Formula & Symmetry & Case & Functional & Remark & Result \\
\hline
MoNO5 & C2/c & at 4 GPa & optB88-vdW & - & net moment 0.1 μB per atom \\
Sn3WTe2S2Se4 & No. 6 & in the unit cell of Mo3WTe2S2Se4 & r²SCAN+rVV10 & - & theoretical band gap 0.0 eV \\
ordered Cs0.5K0.5CaP & No. 99 & - & DFT (PBEsol) & - & lowest optical phonon at the zone centre (negative if imaginary) 50.30 cm⁻¹; mean electronic relative permittivity 5.838; onset of strong absorption (10 per μm) 2.204 eV; reflectance at 589 nm 30.23 %; refractive index at 589 nm 3.412; extinction coefficient at 589 nm 0.309 \\
ordered Mg0.2Cd0.4Hg0.4Se & No. 119 & biaxial ε_∥ = +1.6%, (001) plane & HSE06 hybrid DFT & - & theoretical smallest direct gap 0.966 eV; energy relative to the unstrained cell 1.783 meV/atom; mean in-plane stress, positive in tension 0.698 GPa \\
Ac2SeTeH2 & P-3m1 & on the lattice of Ac2SeTeF2 & SevenNet-l3i5 (machine-learned potential) & - & bulk modulus 39 GPa \\
AuCu3-type YSn3 & No. 221 & - & AM05 & doubtful & density of states within about 0.2 eV of the Fermi level 0.474 states/eV per atom \\
NaLi2LuP2 & P-3m1 & - & DFT (PBEsol) & - & static permittivity 30 \\
La4Au3Ge & No. 25 & - & DFT (PBEsol) & without LO-TO splitting & top optical phonon 146 cm⁻¹ \\
AuCuFe2O4 & No. 187 & biaxial ε_∥ = -1.2%, (0001) plane & DFT (PBEsol) & doubtful: it relaxed to a cell whose proportions differ from the given one's by over 8% & volume 10 Å³ per atom \\
LaScNb2Si2 & No. 46 & - & r2SCAN meta-GGA & - & density 5.584 g/cm³; mean distance to the nearest neighbour 2.774 Å; lattice constant a 8.072 Å; lattice constant b 7.808 Å; lattice constant c 16.07 Å; mean distance from the La site to its 15 nearest neighbours 3.474 Å \\
RbGeO & No. 139 & at 3 GPa & DFT (PBEsol) & - & volume 23 Å³ per atom \\
TiWMn & No. 107 & biaxial ε_∥ = +1%, (110) plane & mBEEF & doubtful: the cell may not be fully relaxed & density of states within about 0.2 eV of the Fermi level 0.425 states/eV per atom; mean Fermi velocity 5.341 10⁵ m/s \\